| Crystal | Space group | System | Functional | Result |
|---|---|---|---|---|
| MnLaSiN | P4/nmm | vanadium incorporated on the manganese sublattice, 1 in every 8 substituted | PBEsol | density of electronic states g(E) within roughly 0.4 eV on either side of the Fermi level 0.455 states/eV per atom; spin polarisation of the electronic states near the Fermi level 25.20 %; net spin magnetic moment per cell 8.589 μB; largest local magnetic moment (spin contribution) 1.672 μB |
| Zr3S | I-4 | - | PBEsol | density of electronic states g(E) within roughly 0.4 eV on either side of the Fermi level 0.808 states/eV per atom; G_VRH 58.61 GPa; E_Hill 152.6 GPa; c11 200.1 GPa; c12 101.4 GPa; c13 80.10 GPa |
| Ga4Au3IrLa2 | P-4m2 | - | PBEsol | density of electronic states g(E) within roughly 0.4 eV on either side of the Fermi level 0.560 states/eV per atom |
| CdBa2 | I4/mmm | point defect In(Cd), 1 in every 9 substituted | rev-vdW-DF2 | density of electronic states g(E) within roughly 0.4 eV on either side of the Fermi level 0.959 states/eV per atom |